{"formula": "2H-MoS2 (P63/mmc) with a substitutional F_S density of 3.7×10²⁰ cm⁻³ (1% of the S sublattice)", "case": "bulk layered, fixed cell of the undoped crystal (r2SCAN+rVV10), periodic neutral dopants, mirror-only m site, SOC excluded", "xc": "TASK on r²SCAN+rVV10 geometries", "remark": "not checked against measurements; another form is close in energy, and other methods may prefer it", "calculated ⟨E_IB⟩ − E_V of the lowest majority-spin gap impurity band [eV]": 0.35, "calculated minimum energy of the lowest spin-majority impurity band in the band gap, measured from the valence band maximum [eV]": 0.34, "calculated top of the lowest majority-spin impurity band in the gap above the valence band edge [eV]": 0.35, "electron occupancy of the lowest spin-up (majority) impurity band in the gap [%]": 100, "fluorine share of the lowest majority-spin impurity-derived band in the band gap [%]": 5, "fluorine-neighbour weight of the lowest majority-spin impurity band in the gap [%]": 63}
{"formula": "Be-substituted 4H-SiC (P63mc, 2.78% of C atoms replaced, dopant density 1.3×10²¹ cm⁻³)", "case": "neutral dopant in a periodic supercell, quasi-cubic site with 4 Si neighbors, undoped r2SCAN lattice parameters, 3m site symmetry, without SOC", "xc": "DFT-r2SCAN", "remark": "not checked against measurements; another form is close in energy, and other methods may prefer it; the valence band edge is ill-defined", "calculated ⟨E_IB⟩ − E_V of the lowest majority-spin gap impurity band [eV]": 0.14, "calculated minimum energy of the lowest spin-majority impurity band in the band gap, measured from the valence band maximum [eV]": -0.22, "calculated top of the lowest majority-spin impurity band in the gap above the valence band edge [eV]": 0.67, "electron occupancy of the lowest spin-up (majority) impurity band in the gap [%]": 100, "beryllium share of the lowest majority-spin impurity-derived band in the band gap [%]": 24, "beryllium-neighbour weight of the lowest majority-spin impurity band in the gap [%]": 27}